{"compound": "CF2 adsorbed at the hydroxylated (111) facet of bixbyite-structured Y2O3 bearing 3.1 bridging OH groups per nm²", "system": "0.52 intact molecules per nm²", "method": "r²SCAN+rVV10", "remark": "not checked against measurements; at best metastable, as a reacted form is lower in r2SCAN+rVV10", "adsorption energy (negative if bound) [eV]": -2.48}
{"compound": "wurtzite Al0.67Sc0.33N(0001) film sandwiched between Ti-terminated TiN(111) electrodes under short-circuit conditions", "system": "16 cation layers thick, ordered alloy with minority cations in zigzag chains, rock-salt TiN strained to match the film, abrupt interfaces, single domain", "method": "RPBE on r²SCAN+rVV10 geometries", "remark": "the same calculation in r2SCAN+rVV10 missed its lab check; the electrode is strained by up to 5.6%; includes any change in the interface's bonding", "n-type Schottky barrier for P away from the electrode relative to P toward it [eV]": -1.02}
{"compound": "Mo(cyclo[C(CHCH3)CHCHCHCHCH])(PhEt) adsorbed on Mo(110) precovered with 4.6 CN per nm²", "system": "1.75 nm² cell, PhEt: ethylbenzene", "method": "optB88-vdW//rev-vdW-DF2", "remark": "the same calculation in rev-vdW-DF2 missed its lab check on clean surfaces", "reaction energy of formation from solid molybdenum, gaseous CH4 and gaseous H2 [eV]": 14.62}
{"compound": "gas-phase electron-impact dissociative ionization SiH3O + e⁻ → O⁺ + SiH3 + 2e⁻", "system": "parent molecule: siloxy radical", "method": "PBE0-D3(BJ)//ωB97X-D3(BJ)", "remark": "not checked against measurements", "reaction threshold energy from thermochemistry at 0 K [eV]": 18.31}
{"compound": "amorphous In-Ga-Zn oxide (In:Ga:Zn = 1:3:6)", "system": "O atom (bonded to 1 Ga and 3 Zn at 1.84 to 2.13 Å), defect-free, quenched sample 1", "method": "HSE06 on r²SCAN geometries", "remark": "such values missed their lab check; a learned potential made the glass", "¹⁷O quadrupole coupling C_Q (eQV_zz/h) [MHz]": 2.79}
{"compound": "adlayer of IrCp on Si-terminated IrSi(011) (axes b < a < c)", "system": "1.57 nm² surface supercell", "method": "optB88-vdW//rev-vdW-DF2", "remark": "not checked against measurements", "E_f per adsorbate at 4.4 nm⁻² (average, referenced to Ir(s), CH4(g) and H2(g)) [eV]": 5.61}
{"compound": "Zn + Br system (two neutral atoms in free space)", "system": "lowest-lying electronic state obtained", "method": "scalar-relativistic r²SCAN", "HOMO eigenvalue at an interatomic distance of 2 Å [eV]": -5.55, "HOMO eigenvalue at an interatomic distance of 2.2 Å [eV]": -5.89}
{"compound": "gaseous IrCp(NCMe)", "system": "name: (acetonitrile)(cyclopentadienyl)iridium", "method": "ωB97M-V//ωB97X-D3(BJ)", "Ir 5d contribution to the orbital occupied by the extra electron at the optimized anion geometry [%]": 50, "C 2p contribution to the orbital occupied by the extra electron at the optimized anion geometry [%]": 45, "rms radius of the added electron's orbital at the anion equilibrium geometry [angstrom]": 2.1}